When BiO(NO3) (space group P21/c) is calculated with HSE06, the calculated band gap is 3.97 eV.